a-HfO2/a-In3GaZn2O8 stack, O vacancy with added F (charge +1; 0.6 Å into the amorphous In3GaZn2O8 from the interface; nearest its centre are F at 0.0 Å, Zn at 2.0 Å and Hf at 2.2 Å) in a stack; PBEsol on HSE06 geometries (remark: atoms' shifts narrowly missed their lab check; one small model of the interface; includes a wider rearrangement of the stack); initial-state Zn 2p binding-energy shift caused by the defect (one atom 2.0 Å from the defect's centre) 0.51 eV; initial-state Hf 4f binding-energy shift caused by the defect (one atom 2.2 Å from the defect's centre) 0.33 eV; initial-state Ga 2p binding-energy shift caused by the defect (one atom 2.2 Å from the defect's centre) 0.33 eV; initial-state O 1s binding-energy shift caused by the defect (one atom 2.6 Å from the defect's centre) 0.24 eV; initial-state O 1s binding-energy shift caused by the defect (one atom 2.8 Å from the defect's centre, the lower in value of 2 sorts there) 0.02 eV; initial-state O 1s binding-energy shift caused by the defect (one atom 2.8 Å from the defect's centre, the higher in value of 2 sorts there) 0.22 eV
a-HfO2/a-InGaZnO4 stack, O vacancy with added F (charge +1; 2.6 Å into the amorphous InGaZnO4 from the interface; nearest its centre are F at 0.0 Å, Ga at 1.9 Å and In at 2.3 Å) in a stack; PBEsol on HSE06 geometries (remark: atoms' shifts narrowly missed their lab check; one small model of the interface; includes a wider rearrangement of the stack); initial-state Zn 2p binding-energy shift caused by the defect (one atom 3.5 Å from the defect's centre) 0.09 eV; initial-state O 1s binding-energy shift caused by the defect (one atom 3.5 Å from the defect's centre) -0.45 eV; initial-state Ga 2p binding-energy shift caused by the defect (one atom 3.5 Å from the defect's centre) 0.16 eV; initial-state In 3d binding-energy shift caused by the defect (one atom 3.5 Å from the defect's centre) 0.17 eV
a-SiO2/a-InGaZnO4 stack, O vacancy with added 2 F (charge 0; 1.3 Å into the amorphous InGaZnO4 from the interface; nearest its centre are F at 1.1 Å, F at 1.3 Å and In at 2.3 Å) in a stack; PBEsol on HSE06 geometries (remark: atoms' shifts narrowly missed their lab check; one small model of the interface); initial-state Zn 2p binding-energy shift caused by the defect (one atom 3.0 Å from the defect's centre) -0.49 eV; initial-state O 1s binding-energy shift caused by the defect (one atom 3.1 Å from the defect's centre) 0.11 eV; initial-state O 1s binding-energy shift caused by the defect (one atom 3.3 Å from the defect's centre) 0.14 eV; initial-state O 1s binding-energy shift caused by the defect (mean over 2 atoms 3.4 Å from the defect's centre, the lower in value of 2 sorts there) -0.10 eV; initial-state O 1s binding-energy shift caused by the defect (one atom 3.4 Å from the defect's centre, the higher in value of 2 sorts there) -0.02 eV; initial-state O 1s binding-energy shift caused by the defect (one atom 3.6 Å from the defect's centre) 0.04 eV